Computed values

r2SCAN run on tetragonal niobium trialuminide (I4/mmm, #139), interstitial He (Heᵢ) diffusion, He adjacent to 3 Al and 1 Nb at the highest saddle for diffusion parallel to the (001) plane finished: closest He-Al contact = 1.91 Å, closest He-Nb contact = 1.99 Å, distance between the He atom and the closest Al site of the perfect lattice = 1.56 Å, He hop length = 2.31 Å